Calculated properties

| formula | system | functional | remark | average reaction energy per adsorbate (uncoated surface and gas as reference, negative = favourable) [eV] | monolayer formation energy per unit area from the uncoated surface and the gas (negative if favourable) [eV/nm²] |
|---|---|---|---|---|---|
| hydroxylated m-ZrO2(-111), 4.5 bridging OH groups per nm² | ordered monolayer of the aminosilane C16H37NSi (O-H* + R-SiMe2(NMe2) → O-SiMe2R* + HNMe2, R = dodecyl), molecular coverage 2.25 nm⁻², 1 per periodic cell | rev-vdW-DF2 | not checked against measurements; includes a rearrangement of the surface | -1.73 | -3.9 |